Computed values

Formula; Case; Theory; Largest change in C–C bond distance upon adsorption [Å]
C6H5NH2 adsorbed on clean GaAs(110); coverage 0.74 × 10¹⁴ cm⁻², molecular state; r2SCAN+rVV10; -0.010